Simulation summary

splitting of OCCH₂CC(O)O* into co-products CH₂CC(O)O* and CO* on the (100) face of iridium by optB88-vdW//rev-vdW-DF2 (remark: not checked against measurements) -> ΔE of reaction with adsorbates at infinite separation -0.80 eV